triclinic AlGa₄InP₄Sb₂ (P1, No. 1) was studied in DFT (LDA) (remark: doubtful: it includes the strain energy of another functional's geometry), where its mixing energy relative to InGa₂P₂Sb and AlGa₂P₂Sb in the Cm structure equals 1.732 meV atom⁻¹.